{"compound": "ordered Sn0.25Si0.25Ge0.5", "space_group": "P-4m2, No. 115", "system": "Ga replacing Si (site 1 of 2), 1 in 8", "method": "r²SCAN", "lattice constant a [Å]": 4.125, "c [Å]": 23.45, "average nearest-neighbor distance at the 4-coordinate dopant site [Å]": 2.468, "ΔV/V (per-atom volumes) [%]": 0.462}